DFT results

[HSE06] cubic MgO [Fm3̄m], technetium-for-magnesium substitution, +2 charge state, total spin 3/2, nearly octahedral (O_h) symmetry: N↑ − N↓ summed over all Mg atoms = 0.02 electrons, N↑ − N↓ summed over all O atoms = 0.60 electrons, N↑ − N↓ summed over all Tc atoms = 2.38 electrons
[HSE06] alpha-quartz SiO₂ [P3₂21], magnesium-for-silicon substitution paired with a sulfur-for-oxygen substitution, defect charge -1, electron spin 1/2, point symmetry ~C1: N↑ − N↓ summed over all Mg atoms = 0.00 electrons, N↑ − N↓ summed over all O atoms = 0.20 electrons, N↑ − N↓ summed over all S atoms = 0.78 electrons, N↑ − N↓ summed over all Si atoms = 0.02 electrons
[PBEsol on HSE06 geometries] beta-Si₃N₄, magnesium-for-silicon substitution paired with a silicon-on-nitrogen antisite defect, charge state 0, total spin 1/2, N site with CN = 3 (avg. N–Si 1.73 Å), point group ≈ Cs: N↑ − N↓ summed over all Mg atoms = 0.13 electrons, N↑ − N↓ summed over all N atoms = 0.30 electrons, N↑ − N↓ summed over all Si atoms = 0.57 electrons